Computed values

At the DFT-PBE level, Mn2Na2AsP (P4mm) (remark: not the ground state) shows a formation energy per atom of -0.38 eV atom⁻¹. At the DFT-PBE level, intermetallic Be4MoCr (P-3m1) shows a formation energy per atom of -0.24 eV atom⁻¹. According to LAK, Hf3ZrSe8 (hafnium zirconium selenide) (Pmm2) (remark: doubtful: it includes the strain energy of another functional's geometry) has a formation energy per atom of -1.09 eV atom⁻¹. According to DFT (LDA), CdSc2S4 (cadmium scandium sulfide) (I-4) has a formation energy per atom of -1.39 eV atom⁻¹. According to MACE-MPA-0 (machine-learned potential), NiAg9 (P-6m2) has a formation energy per atom of 0.08 eV atom⁻¹. At the MACE-MPA-0 (machine-learned potential) level, NbTaLuLaO8 (P2) shows a formation energy per atom of -3.34 eV atom⁻¹. At the PBE+D4 level, GaTe (gallium telluride) (P6_3mc) (remark: doubtful: it includes the strain energy of another functional's geometry) shows a formation energy per atom of -0.31 eV atom⁻¹. When GaTe (C2/m) is measured, the formation enthalpy is -78.8 kJ/mol (298 K, calorimetry). According to r2SCAN+rVV10, TiSSe (P-3m1) (remark: doubtful: it includes the strain energy of another functional's geometry) has a formation energy per atom of -1.29 eV atom⁻¹. At the DFT-PBEsol level, ZrRu2N3 (zirconium ruthenium nitride) (Immm) shows a formation energy per atom of -0.35 eV atom⁻¹. At the DFT-PBE level, intermetallic Ta4NiAl11 (C222) (remark: doubtful: it includes the strain energy of another functional's geometry) shows a formation energy per atom of -0.28 eV atom⁻¹. At the rSCAN level, BiTa3N4O4 (Cm) (remark: doubtful: it includes the strain energy of another functional's geometry) shows a formation energy per atom of -1.52 eV atom⁻¹. According to DFT-PBE, NaCuTe (sodium copper telluride) (P4/nmm) has a formation energy per atom of -0.48 eV atom⁻¹.